Simulation summary

[DFT-r2SCAN] NbMoPt2 (Pm), -2% biaxial strain in the (001) plane: density of states within about 0.2 eV of the Fermi level = 0.754 states/eV per atom, energy relative to the unstrained cell = 12.99 meV/atom, mean in-plane stress, positive in tension = -4.028 GPa
[DFT-PBEsol] Ba2BiSbO6 (R-3), +1.6% biaxial strain in the (10-10) plane, other dimensions held: lowest optical phonon at the zone centre (negative if imaginary) = -26.05 cm⁻¹